First-principles data

With r²SCAN+D3(BJ), we obtain for monoclinic WNb₂S₄Se₂ (space group Cm) a formation energy per atom of -1.1 eV/atom.